{"formula": "isolated Ag adatom at the B-type step (triangular microfacet) on Mg(0001)", "xc": "transition-state theory on PBEsol with r²SCAN+rVV10's prefactor", "remark": "the same calculation in r2SCAN+rVV10 missed its lab check on barriers; the adatom is metastable, as it's lower once it enters or rearranges the surface", "interlayer mass-transport rate per path, hopping mechanism, downward, at 25 °C [s⁻¹]": 1.4e+07, "interlayer mass-transport rate per path, hopping mechanism, downward, at 100 °C [s⁻¹]": 1.4e+08, "interlayer mass-transport rate per path, hopping mechanism, downward, at 250 °C [s⁻¹]": 2.1e+09, "interlayer mass-transport rate per path, hopping mechanism, downward, at 400 °C [s⁻¹]": 9.3e+09}